DFT results

At the r²SCAN+rVV10 level, the etch step (*Si)(*SiH)2SiF + H2O(g) → (*SiH)2SiF(OH) + *SiH (H2O breaking the Si-Si back bond) on (110)-oriented silicon in which every top surface atom carries one H atom (1.25 nm² cell) (remark: not checked against measurements) shows an adsorption energy before reaction (negative if bound) of -0.24 eV and a reaction energy (from the separated reactants to the product) of -0.59 eV.

According to HSE06-D3(BJ)//r²SCAN+rVV10, the reaction O-BCl2* + H → O-BCl* + HCl (ligand's removal by a hydrogen atom; following O-H* + BCl3 → O-BCl2* + HCl; the grafted B is bonded to one O of the surface) on α-cristobalite SiO2(101) surface with a single-silanol density of 4.9 nm⁻² (1.63 nm² cell) (remark: not checked against measurements) has an adsorption energy before reaction (negative if bound) of -0.05 eV, a reaction energy (from the separated reactants to the separated products) of 0.71 eV, a reaction energy (from the separated reactants to the adsorbed products, before desorption) of 0.28 eV and a desorption energy of the gaseous product of 0.43 eV.